DFT results

crystal; symmetry; system; theory; remark; result
InGa₂AlO₆; Cm; -1% (010) biaxial strain; PBE; -; "energy relative to the unstrained cell 2.303 meV/atom; mean in-plane stress, positive in tension -2.946 GPa"
PdNi7; P2/m; +3% biaxial strain in the (001) plane, other dimensions held; MEAM (force field); -; "energy relative to the unstrained cell 26.18 meV/atom; mean in-plane stress, positive in tension 11.07 GPa"
CuIn₄; I4/mmm; +1% strain applied along the [001] axis; PET-MAD-S 1.6 (machine-learned potential); doubtful: it relaxed to a cell whose proportions differ from the given one's by over 8%; "energy relative to the unstrained cell 0.112 meV/atom; uniaxial stress, positive in tension 0.206 GPa"
WMo₃Te₈; Pmm2; +1.6% (010) biaxial strain; rev-vdW-DF2; doubtful; energy relative to the unstrained cell 5.759 meV/atom
GaAlNP; P3m1; +2.4% strain along [112̄0], no Poisson relaxation; LDA; -; "energy relative to the unstrained cell 4.572 meV/atom; uniaxial stress, positive in tension 3.894 GPa"
antiperovskite La₃AlC; -; -1.5% (001) biaxial strain; PBE+D3(BJ); -; "energy relative to the unstrained cell 4.855 meV/atom; mean in-plane stress, positive in tension -1.963 GPa"
Cr3FeO6; R3; -2% biaxial strain in the (0001) plane; rigid-ion Morse (force field); -; "energy relative to the unstrained cell 9.995 meV/atom; mean in-plane stress, positive in tension -8.437 GPa"
Ti₄NbN₅; I4/m; +3% biaxial (001) strain at constant perpendicular cell length; PET-OMat-S (machine-learned potential); -; "energy relative to the unstrained cell 33.74 meV/atom; mean in-plane stress, positive in tension 16.59 GPa"
Ta₃NbRu₄; I4/mmm; +3.6% strain along [001], no Poisson relaxation; MACE-MPA-0 (machine-learned potential); -; "energy relative to the unstrained cell 24.59 meV/atom; uniaxial stress, positive in tension 12.98 GPa"
InGaSb₂; P3m1; -3% strain applied along the [0001] axis; PBEsol; -; "energy relative to the unstrained cell 7.849 meV/atom; uniaxial stress, positive in tension -2.572 GPa"
LaSb₂ (lanthanum diantimonide); Cmce; +2.4% biaxial (001) strain at constant perpendicular cell length; PET-OMat-S (machine-learned potential); -; "energy relative to the unstrained cell 14.94 meV/atom; mean in-plane stress, positive in tension 2.995 GPa"
In3GaP4; Cm; -1% biaxial strain in the (100) plane; PET-MAD-S 1.6 (machine-learned potential); -; "energy relative to the unstrained cell 2.229 meV/atom; mean in-plane stress, positive in tension -1.516 GPa"
6H-barium titanate; -; strained +4.5% in shear between [0001] and [11̄00]; PBE; -; "energy relative to the unstrained cell 4.881 meV/atom; shear stress 2.617 GPa"
CaZn₄Cu; Cmmm; +1.5% (001) biaxial strain; PET-MAD-S 1.6 (machine-learned potential); -; "energy relative to the unstrained cell 2.811 meV/atom; mean in-plane stress, positive in tension 1.737 GPa"
alpha-aluminum; -; -1% (001) biaxial strain; MACE-MPA-0 (machine-learned potential); -; "energy relative to the unstrained cell 1.114 meV/atom; mean in-plane stress, positive in tension -1.097 GPa"
Ga₃AlN₄; P4̄3m; +2% (001) biaxial strain; r²SCAN+D3(BJ); -; "energy relative to the unstrained cell 6.874 meV/atom; mean in-plane stress, positive in tension 5.064 GPa"
Si₇Ge; P4̄3m; +1.2% (001) biaxial strain; PBEsol; -; "energy relative to the unstrained cell 2.932 meV/atom; mean in-plane stress, positive in tension 1.906 GPa"
Fe₂CoNi; P4/mmm; -1.5% strain applied along the [100] axis; LDA; doubtful: it includes the strain energy of another functional's geometry; energy relative to the unstrained cell -3.702 meV/atom
LuGaO₃; P6₃/mmc; +1% (0001) biaxial strain; LDA; doubtful: it includes the strain energy of another functional's geometry; energy relative to the unstrained cell 3.585 meV/atom
alpha-bismuth monoiodide; C2/m; strained +3.6% in shear between [010] and [100]; PBE+D3(BJ); -; "energy relative to the unstrained cell 2.737 meV/atom; shear stress 0.615 GPa"
WTi4C5; R-3m; -0.75% biaxial strain in the (0001) plane; PET-OMat-S (machine-learned potential); -; "energy relative to the unstrained cell 1.957 meV/atom; mean in-plane stress, positive in tension -4.140 GPa"
SiGe; R3m; -0.5% (0001) biaxial strain; Tersoff (force field); -; "energy relative to the unstrained cell 0.667 meV/atom; mean in-plane stress, positive in tension -1.015 GPa"
ferroelectric orthorhombic zirconia; -; +1.5% strain applied along the [010] axis; PBE; -; "energy relative to the unstrained cell 2.349 meV/atom; uniaxial stress, positive in tension 4.502 GPa"
HfZr₂TiO₈; I4̄2m; -3% (110) biaxial strain; r2SCAN; -; "energy relative to the unstrained cell 11.57 meV/atom; mean in-plane stress, positive in tension -6.684 GPa"
Pb₄SeTe₃; R3̄m; +3% strain along [112̄0], no Poisson relaxation; rev-vdW-DF2; -; "energy relative to the unstrained cell 6.502 meV/atom; uniaxial stress, positive in tension 1.965 GPa"
Sn₅S₃Se₇; P3m1; +1.5% (0001) biaxial strain; SevenNet-0+D3(BJ) (machine-learned potential); doubtful: it relaxed to a cell whose proportions differ from the given one's by over 8%; "energy relative to the unstrained cell 3.340 meV/atom; mean in-plane stress, positive in tension 1.471 GPa"
InGaN₂; P3m1; +2.4% (0001) biaxial strain; PBEsol; -; "energy relative to the unstrained cell 13.32 meV/atom; mean in-plane stress, positive in tension 6.549 GPa"
Bi₂Sb₄Se₃Te₆; -; two-dimensional crystal, in-plane εxx = εyy = +4%; PBE; -; "energy relative to the unstrained cell 21.59 meV/atom; mean in-plane stress, positive in tension 2.632 N/m"
2H-BaMnO3; P63/mmc; -1.5% biaxial strain in the (0001) plane; MACE-MPA-0 (machine-learned potential); -; "energy relative to the unstrained cell 4.466 meV/atom; mean in-plane stress, positive in tension -3.433 GPa"
Pb₆O; P3̄1c; -3% biaxial (0001) strain at constant perpendicular cell length; MACE-MPA-0 (machine-learned potential); -; "energy relative to the unstrained cell 15.51 meV/atom; mean in-plane stress, positive in tension -3.309 GPa"
TaW; Cmme; +0.5% (100) biaxial strain; EAM (force field); -; "energy relative to the unstrained cell 0.956 meV/atom; mean in-plane stress, positive in tension 1.823 GPa"
GeSi₄C₄Sn; R3m; +1.6% biaxial (0001) strain at constant perpendicular cell length; PBE; doubtful; energy relative to the unstrained cell 7.340 meV/atom